DFT results

tetragonal RbLiSe [P4/nmm, no. 129], ε_[100] = -2.4%, uniaxial
functional: rev-vdW-DF2
remark: without LO-TO splitting
highest Γ-point phonon frequency: 374 1/cm